{"formula": "Dy2CO", "sg": "R-3m", "case": "(10-14) surface", "xc": "DFT-r2SCAN", "surface energy [J m⁻²]": 1.1}
{"formula": "ThCr2Si2-type LaCo2P2", "sg": "I4/mmm", "case": "(1 0 5) surface", "xc": "DFT-r2SCAN", "surface energy [J m⁻²]": 1.2}
{"formula": "AgZn2InTe4", "sg": "I-4", "case": "(103) surface", "xc": "DFT-r2SCAN", "surface energy [J m⁻²]": 0.4}
{"formula": "Er6MnTe2", "sg": "P-62m", "case": "(21-30) surface", "xc": "DFT-r2SCAN", "surface energy [J m⁻²]": 0.8}